First-principles data

Formula	Symmetry	Method	Remark	Enthalpy of mixing ΔH_mix from the Cm end members InAl5P2Bi4 and InAl5P2As4 [meV atom⁻¹]
triclinic InAl5P2Bi3As	P1, no. 1	DFT-r2SCAN	doubtful: it includes the strain energy of another functional's geometry	8.760
InAl5P2BiAs3	P1	DFT-PBEsol	-	10.38
triclinic In2Al10P4Bi3As5	P1, no. 1	DFT-r2SCAN	doubtful: it includes the strain energy of another functional's geometry	14.06